Computed values

LAK on r2SCAN geometries gives a Ga atom (bonded to 5 O; 3.04 Å from the defect) at interstitial H (charge +1; as a hydroxyl; nearest metals Ga at 2.4 Å, In at 2.6 Å, In at 2.6 Å, In at 2.7 Å and In at 2.9 Å) in amorphous In-Ga mixed oxide with a molar In-to-Ga ratio of 1:1 (remark: such values missed their lab check; a learned potential made the glass) a quadrupole coupling C_Q of ⁷¹Ga of -15.1 MHz.
r2SCAN molecular dynamics predicts that the recoil ejection of HfF3 from the surface of fluorine-modified reconstructed m-HfO2(001), with O replaced by 2 F (2.8 per 100 Å²) (collective outward surface-normal recoil of 30.52 eV on HfF3 with its co-shared ligands, 4 Hf-O and 3 F-Hf substrate bonds, Hf 1.60 Å below the highest atom, 1.06 nm² cell, 0 K, one trajectory) has a gain in potential energy (at 92.49 fs) of 14.27 eV, a gain in potential energy (at 109.76 fs) of 15.58 eV, a gain in potential energy (at 129.3 fs) of 16.68 eV, a gain in potential energy (at 148.64 fs) of 18.09 eV, a gain in potential energy (at 173.13 fs) of 19.05 eV and a gain in potential energy (at 197.13 fs) of 19.44 eV.
r2SCAN ΔSCF on r2SCAN+rVV10 geometries predicts that a C atom (in C8H13Pt; bonded to H, 2 C and Pt; one of 2 alike) of the adsorbed product of the step Pt(MeCp)Me3 → Pt(MeCp)Me2* + Me* on clean (111) surface of iridium (adsorbate coverage of 0.98 per nm²) (remark: not checked against measurements; the product may have lower forms) has a core-level C 1s binding-energy shift (relative to C bonded to H, 2 C and Pt in gaseous Pt(MeCp)Me3, C-C 1.43 Å, C-Pt 2.33 Å, after adding the adsorbate-free surface's work function) of -0.35 eV, an initial-state part of the C 1s shift (relative to C bonded to H, 2 C and Pt in gaseous Pt(MeCp)Me3, C-C 1.43 Å, C-Pt 2.33 Å, after adding the adsorbate-free surface's work function) of 1.77 eV and a final-state (screening) part of the C 1s shift (relative to C bonded to H, 2 C and Pt in gaseous Pt(MeCp)Me3, C-C 1.43 Å, C-Pt 2.33 Å, after adding the adsorbate-free surface's work function) of -2.12 eV.
DFT (PBEsol) predicts that the band of the bend of CH bonded to two C (mixed with the rock of CH3 bonded to O; the 2nd highest in wavenumber of 8 such; 2 modes per cell) at the reacting site after the step O-H* + SiPh(OMe)3 → O-SiPh(OMe)2* + MeOH on alpha-cristobalite SiO2 (101) surface carrying 4.9 × 10¹⁴ single silanols/cm² (1.6 nm² supercell) (remark: not checked against measurements; another conformer than in r2SCAN+rVV10; the product may have lower forms; rough, from few k-points) has an infrared intensity (per cell, summed over both in-plane directions) of 45 km/mol.
rev-vdW-DF2 gives Co(CO)3(NO)* on CoSi2(111) (Si-terminated) with 5.4 Co per nm² pre-adsorbed (1.12 nm² surface supercell) (remark: an adsorbed state may be short-lived; it may split as it lands) a longest C-O bond length within the adsorbate of 1.17 Å, a Co-N bond length within the adsorbate of 1.90 Å and a N-O bond length within the adsorbate of 1.27 Å.
PBE0-D3(BJ) on r2SCAN+rVV10 geometries gives the reaction Si-O + HBr → Si-Br + H-O of one molecule with one Si-O bond in amorphous HfSiO4 (at the bond with the lowest transition state found) (remark: barely checked against measurements; a learned potential made the glass; probably about 0.2 eV too low, to judge by coupled cluster on molecules; the search is unsure in glasses with a metal; the molecule may have easier ways to react; counts from a state in which the molecule or bond has already parted; the attacked bond doesn't fully break; a higher saddle may lie on the way; the molecule is no longer intact at the start) an activation barrier (from the molecule's lowest state beside the bond) of 0.57 eV.
r2SCAN meta-GGA gives zirconium-site titanium complexed with an oxygen self-interstitial in m-zirconia (ground-state structure at each charge state q) (remark: not checked against measurements) a lowest principal value of the elastic dipole (positive if it expands the crystal) (charge 0) of -9.5 eV, a middle principal value of the elastic dipole (positive if it expands the crystal) (charge 0) of 3.1 eV and a highest principal value of the elastic dipole (positive if it expands the crystal) (charge 0) of 8.1 eV.
HSE06 on r2SCAN geometries gives an O atom (neighbours Ga at 1.83 Å (which has 4 O), Zn at 1.90 Å (4 O), Zn at 2.09 Å (3 O); 2.58 Å from the defect) at an O vacancy with one H 2.1 Å away (charge -1; as H on metal; the missing O was bonded to 1 Ga and 2 Zn; the metals nearest to the vacant site are Ga at 1.4 Å, Zn at 1.7 Å, Zn at 1.7 Å, Zn at 2.9 Å and Ga at 3.2 Å) in amorphous Ga-Zn mixed oxide with a molar Ga-to-Zn ratio of 1:5 (remark: such values missed their lab check; a learned potential made the glass; metals trap two of the electrons, and in HSE06 such forms are almost never as stable as charge +1) a quadrupole coupling C_Q of ¹⁷O of 4.43 MHz and a field-gradient asymmetry η of 0.76.
RPBE gives Ga diffusion along the Σ7 (21-30)[0001] symmetric tilt grain boundary in hcp Ru (remark: the same calculation in r2SCAN missed its lab check) an activation energy including any defect formation (along [4-510]) of 3.17 eV.
PBEsol on HSE06 geometries predicts that silicon-site beryllium complexed with silicon-site phosphorus in 4H-silicon carbide (4H polytype, charge 0, spin 1/2, on the hexagonal site of Si and the quasi-cubic site of Si, about C1 symmetry, nucleus: Si with 4 C at 1.86 to 1.90 Å, 1.86 Å from the atom with the most spin, the highest in isotropic coupling's size of 3 such) (remark: the isotropic part lacks core polarization) has an isotropic ²⁹Si hyperfine coupling a of 18.1 MHz and an axial ²⁹Si hyperfine coupling b (A∥ = a + 2b) of -0.99 MHz.
LAK on r2SCAN geometries predicts that an O atom (bonded to 3 Zn; 2.98 Å from the defect) at an O vacancy holding one H (charge -1; as H on metal; the missing O was bonded to 1 In, 1 Ga and 1 Zn; nearest metals Ga at 1.5 Å, Zn at 1.7 Å, In at 2.3 Å, Zn at 3.0 Å and Zn at 3.3 Å) in low-density amorphous InGaZnO4 (5.24 g/cm³) (remark: such values missed their lab check; a learned potential made the glass; it may ionize in a larger cell; metals trap two of the electrons, and in HSE06 such forms are almost never as stable as charge +1; the sign means little, as η is near 1) has a quadrupole coupling C_Q of ¹⁷O of -2.86 MHz.
HSE06 band edges on the r2SCAN+rVV10 line-up gives a tetragonal P4mm BaTiO3(001) ferroelectric capacitor with Pt(001) electrodes under short-circuit boundary conditions (25 cation planes thick, BaO-terminated, fcc Pt electrodes strained to the film, abrupt single-domain model) (remark: this method missed its lab check) an electron barrier (interface that the polarization points away from) of 0.99 eV, an electron barrier (interface that the polarization points toward) of 1.46 eV, a hole barrier (interface that the polarization points away from) of 2.35 eV and a hole barrier (interface that the polarization points toward) of 1.88 eV.
rev-vdW-DF2//r2SCAN+rVV10 predicts that the reaction I* + H* → HI(g) (recombinative desorption) at two top atoms that face each other across a trough (Si-I and Si-H) on otherwise H-covered Si(110) (1.25 nm² cell) (remark: r2SCAN+rVV10 missed its lab check on barriers; no saddle was found) has an activation barrier of 3.11 eV.
DFT (PBEsol) gives a random distribution of I on the Mo sublattice of cubic molybdenum in Im-3m (6.0 for every 100 atomic sites of the perfect crystal) a density of 10.5 g/cm³ and a volume change from the perfect crystal with as many sites (uncertain by 0.5 points or more) of 2.1 %.
r2SCAN meta-GGA predicts that a-InGaZnO (In:Ga:Zn = 1:4:1) with one O atom replaced by F (remark: a learned potential made the glass; not checked against measurements; a lower hop is often missed; one hop doesn't show how mobile it is) has a standard deviation over sites of the lowest single-hop barrier (charge +1, F moves to another place) of 0.57 eV.
TASK on r2SCAN geometries gives nitrogen-doped InP (F-43m) with a dopant concentration of 3.1×10²⁰ atoms/cm³ (1.56% of the phosphorus replaced) (neutral dopants in a periodic supercell, lattice constants fixed at the undoped r2SCAN+rVV10 values, without SOC) (remark: not checked against measurements) a shift on doping of the lowest level into which the conduction band edge splits of -0.411 eV, a spectral weight of the lowest level into which the conduction band edge splits of 51 %, a shift on doping of the second-lowest level into which the conduction band edge splits of 0.258 eV and a spectral weight of the second-lowest level into which the conduction band edge splits of 45 %.